DFT results

We ran r2SCAN on CaIrB [#198] and found that its magnetic moment per atom is 0.00 μ_B/atom.
When VNiB3 [Cmcm] is calculated with r2SCAN, the formation energy per atom is -0.57 eV per atom.